* Si in Fd-3m, Be on Si's site at the 30° Shockley partial, Burgers vector 1/6⟨112⟩, line along ⟨110⟩, glide plane (111), core structure: glide set, with its core atoms paired along the line, one defect per 15.4 Å of line: r2SCAN Be nearest-neighbour distance at the dislocation core (q = -1) 2.25 Å, net atomic charge of Be at the dislocation core from Löwdin population analysis, charge state -1 1.34 e, Hirshfeld moment on the Be atom at the dislocation core (q = -1) 0.12 μB, core-centre distance of the minimum-energy site, charge -1 2.0 Å, percentage excess in Voronoi volume, in the pristine core, at its preferred site in charge state -1 8.2 %
* gallium(III) arsenide (GaAs) in F-43m, Be_i at the As-terminated core of the 90° Shockley partial, Burgers vector 1/6⟨112⟩, line along ⟨110⟩, glide plane (111), core structure: glide set, with the double-period reconstruction, one defect per 16.0 Å of line: r2SCAN Be nearest-neighbour distance at the dislocation core (q = -2) 2.08 Å, net atomic charge of Be at the dislocation core from Löwdin population analysis, charge state -2 1.38 e, core-centre distance of the minimum-energy site, charge -2 1.2 Å, percentage excess in Voronoi volume, in the pristine core, at its preferred site in charge state -2 2.6 %
* aluminum arsenide (AlAs) in F-43m, Al-site Be in the core of the 90° Al-core Shockley partial, Burgers vector 1/6⟨112⟩, line along ⟨110⟩, glide plane (111), core structure: glide set, with the double-period reconstruction, one defect per 16.1 Å of line: r2SCAN nearest-neighbor distance of Be in bulk, q = -1 2.31 Å, Löwdin charge of Be in the bulk, charge state -1 1.38 e
* InP in F-43m, Be on In's site at the perfect screw dislocation, Burgers vector 1/2⟨110⟩, line along ⟨110⟩, core structure: glide set, reconstructed with a double period, one defect per 16.7 Å of line: r2SCAN Be nearest-neighbour distance at the dislocation core (q = +1) 2.14 Å, net atomic charge of Be at the dislocation core from Löwdin population analysis, charge state +1 1.35 e, core-centre distance of the minimum-energy site, charge +1 1.8 Å, percentage excess in Voronoi volume, in the pristine core, at its preferred site in charge state +1 10.8 %
* gallium antimonide (GaSb) in F-43m, Be_i at the Ga-terminated core of the 30° Shockley partial, Burgers vector 1/6⟨112⟩, line along ⟨110⟩, glide plane (111), core structure: glide set, with its core atoms paired along the line, one defect per 17.3 Å of line: r2SCAN nearest-neighbor distance of Be in bulk, q = 0 2.46 Å, Löwdin charge of Be in the bulk, charge state 0 1.31 e, bulk defect relaxation volume (q = 0) 4.2 Å^3